Simulation summary

## pseudomorphic Si0.5Ge0.5 on Si(001), Ge atom (bonded to 1 Si at 2.43 Å and 2 Ge at 2.46 to 2.61 Å; 2.0 Å from the defect's centre; 4.9 Å into the Si0.5Ge0.5 from the interface) at a Si vacancy (charge -1; spin moment 1 μB; 3.5 Å into the Si0.5Ge0.5 from the interface) in a stack
HSE results
remark: one small model of the interface
ground-state Ge partial charge from intrinsic atomic orbitals: -0.01 e

## OH-functionalized amorphous SiO2 (4.1 groups/nm²), reaction O-H* + O-BH2* → (O)2BH* + H2 (later ligand exchange; following O-H* + BH3 → O-BH2* + H2; the grafted B is bonded to one O and one OH of the surface), simulation box cross-sectional area: 1.45 nm2
transition-state theory on HSE06-D3(BJ)//r2SCAN+rVV10 with a CCSD(T) cluster correction results
remark: r2SCAN+rVV10 missed its lab check on barriers; one patch of a glass that a learned potential made
log₁₀(k/s⁻¹) for barrier crossing at 100 °C: -2.2
log₁₀(k/s⁻¹) for barrier crossing at 200 °C: 1.0
log₁₀(k/s⁻¹) for barrier crossing at 300 °C: 3.1
log₁₀(k/s⁻¹) for barrier crossing at 400 °C: 4.5

## monoclinic hafnia, oxygen–niobium defect pair (O(i)–Nb(Hf)), most stable geometry for each charge state
r²SCAN results
remark: the supercell may bias an open shell's anisotropy; not checked against measurements
lowest principal value of the defect elastic dipole, q = -2, Fermi energy at the valence-band maximum (expansion positive): -1.6 eV
middle principal elastic dipole moment at charge -2, Fermi level at VBM (sign convention: positive expands the crystal): 2.0 eV
largest elastic dipole eigenvalue at charge -2, Fermi energy at the valence-band maximum (positive if the lattice expands): 9.2 eV

## Si/Ir(100) (single adatom)
transition-state theory on RPBE with r2SCAN+rVV10's prefactor results
remark: the same calculation in r2SCAN+rVV10 missed its lab check on barriers
adatom hop rate per path along the easy diffusion direction at 25 °C: 1.2e-07 s⁻¹
adatom hop rate per path along the easy diffusion direction at 100 °C: 0.0012 s⁻¹
adatom hop rate per path along the easy diffusion direction at 250 °C: 42 s⁻¹
adatom hop rate per path along the easy diffusion direction at 400 °C: 14000 s⁻¹

## hydroxylated wz-ZnO(0001) (5.6 μ-OH nm⁻²), surface O atom (bonded to H and 2 Zn; donating an H bond to O; 0.1 Å above the adsorbate-free surface's top heavy atom) beside the adsorbed product of the step O-Ga(NMe2)2* + H2O → O-Ga(NMe2)(OH)* + HNMe2 (earlier: Ga(NMe2)3 monomer binds at O-H and loses NMe2 as HNMe2), at a coverage of 0.92/nm²
r2SCAN ΔSCF on r2SCAN+rVV10 geometries results
remark: its lab check passed, but had no case like this; the slab has an unscreened polarization field; the slab's own field lowers the top's lines by roughly 0.2 eV against the substrate's; the product may have lower forms
BE(O 1s) relative to E_vac of the surface prior to adsorption (single-line experimental calibration): 533.49 eV
O 1s core-level shift with respect to the substrate line: 0.21 eV
ΔBE_initial(O 1s) vs. substrate peak: -0.57 eV

## Sc2O3 in the amorphous state, one H2 molecule, energetically preferred site in one glass model, centered 2.11 Å from the nearest atom of the unperturbed network, closest approach H–O at 2.06 Å, guest at rest
r2SCAN+rVV10 results
remark: a learned potential made the glass; bonds of the glass change; for the intact gas, which may also react with the glass
highest harmonic frequency of the guest (host atoms fixed): 4140 cm^-1
2nd highest harmonic normal-mode frequency of the gas species with the glass network fixed: 730 cm^-1
3rd highest harmonic frequency of the guest (host atoms fixed): 580 cm^-1
4th highest harmonic normal-mode frequency of the gas species with the glass network fixed: 530 cm^-1
5th highest harmonic normal-mode frequency of the gas species with the glass network fixed: 400 cm^-1
6th highest harmonic normal-mode frequency of the gas species with the glass network fixed: 340 cm^-1

## cubic gallium(III) arsenide, vacancy–boron defect pair (V(As)–B(Ga)), M_tot = 0 μ_B at q = +3, M_tot = 1 μ_B at q = +2
HSE results
remark: one charge is never the lowest (negative U)
triple donor level (+2/+3) above Ev: 0.34 eV
triple donor level (+2/+3) below Ec: 1.01 eV

## protolytic elimination of HF from PtF6 + N2H4 to form Pt(NH2NH)F5 in the gas phase
transition-state theory with Eckart tunneling on r2SCAN-D4//ωB97X-D3(BJ) results
remark: the same calculation in ωB97M-V missed its lab check on rates; in ωB97M-V at 300 °C it's limited by collisions, so only an upper bound; overstated, as the saddle lies below the reactants; strong spin-orbit coupling is left out
log10 of the bimolecular rate constant in cm³/(molecule·s) at 100 °C (high-pressure limit): -9.4
log10 of the bimolecular rate constant in cm³/(molecule·s) at 200 °C (high-pressure limit): -9.3
log10 of the bimolecular rate constant in cm³/(molecule·s) at 300 °C (high-pressure limit): -9.3
log10 of the bimolecular rate constant in cm³/(molecule·s) at 400 °C (high-pressure limit): -9.3